[optB88-vdW//r2SCAN+rVV10] model SiOCH: methylated a-SiO₂, 2.8 Si-CH₃ nm⁻², 1.4 OH nm⁻², reaction Ru(tmm)(CO)3 → Ru(tmm)(CO)2* + CO (Ru(tmm)(CO)3 = tricarbonyl(trimethylenemethane)ruthenium) at a full inhibitor layer of pivalic acid (bound by tBuCOOH + OH* → C5H9O2* + H2O; 0.7 per nm²), surface cell area 1.45 nm² (remark: not checked against measurements; a spectator ligand has slipped on or left its metal; from a constrained structure, not a true saddle; one patch of a glass that a learned potential made; the constraint may raise the top; the slab may have a lower form; the true top may be higher): apparent barrier (transition state vs. separated reactants) = 1.46 eV, activation energy from the adsorbed state = 2.22 eV, transition-state energy difference between the inhibited and uninhibited surfaces (inhibited − uninhibited, each at its best site) = 0.51 eV